Computed values

r2SCAN+rVV10 predicts that C32H26O6 [P-1] has a carbon 2p occupation number per atom of 2.7, a C 2p-band center vs. VBM (occupied states) of -5.08 eV, a hydrogen 1s occupation number per atom of 0.7, a H 1s-band center vs. VBM (occupied states) of -5.57 eV, an oxygen 2p occupation number per atom of 4.3 and an O 2p-band center vs. VBM (occupied states) of -4.15 eV.
r2SCAN meta-GGA gives tetragonal Sr$_2$ScRh$_4$Sb$_3$ [P$\bar{4}$m2] a reflectance at 450 nm of 44 %, a reflectance at 550 nm of 42 %, a reflectance at 633 nm of 46 % and a reflectance at 650 nm of 47 %.